Calculated properties

Within transition-state theory on r2SCAN+rVV10, the reaction O-AlH2(NMe3)* + H2O → O-AlH(OH)(NMe3)* + H2 (co-reactant's ligand exchange; following O-H* + AlH3(NMe3) → O-AlH2(NMe3)* + H2; the grafted Al is bonded to one O of the surface) on α-cristobalite SiO2(101) with 4.9 single silanols per nm² (1.63 nm² cell) (remark: this method missed its lab check on barriers; a higher saddle may lie on the way) is found to have a log10 of the rate of crossing the barrier in s⁻¹ (from the gas at 1 Torr, per free site, 200 °C) of 4.8, a log10 of the rate of crossing the barrier in s⁻¹ (from the gas at 1 Torr, per free site, 300 °C) of 4.1, a log10 of the rate of crossing the barrier in s⁻¹ (from the gas at 1 Torr, per free site, 400 °C) of 3.6, a log10 of the rate constant of crossing the barrier in s⁻¹ (from the adsorbed state, 100 °C) of 7.1, a log10 of the rate constant of crossing the barrier in s⁻¹ (from the adsorbed state, 200 °C) of 8.1 and a log10 of the rate constant of crossing the barrier in s⁻¹ (from the adsorbed state, 300 °C) of 8.6.
The etch step (*Ge)(*GeH)2GeBr + HBr(g) → (*GeH)2GeBr2 + *GeH (HBr breaking the Ge-Ge back bond) on H-terminated Ge(110) (one H per surface Ge atom) (cell area 1.36 nm²) was studied in transition-state theory on rev-vdW-DF2//r2SCAN+rVV10 (remark: r2SCAN+rVV10 missed its lab check on barriers), where its log10 of the rate of crossing the barrier in s⁻¹ (from the gas at 1 Torr, per free site, 25 °C) equals -21.4, its log10 of the rate of crossing the barrier in s⁻¹ (from the gas at 1 Torr, per free site, 250 °C) equals -10.6, its log10 of the rate of crossing the barrier in s⁻¹ (from the gas at 1 Torr, per free site, 600 °C) equals -4.8, its log10 of the rate constant of crossing the barrier in s⁻¹ (from the adsorbed state, 25 °C) equals -15.3 and its log10 of the rate constant of crossing the barrier in s⁻¹ (from the adsorbed state, 250 °C) equals -3.2.